r2SCAN+rVV10 gives Cl/m-ZrO2(001) (bare surface) (coverage of 0.93 × 10¹⁴ cm⁻²) (remark: the surface is metastable, as it has a lower form; a bond of the surface opens) a shortest bond from adsorbate Cl to surface Zr of 2.53 angstrom.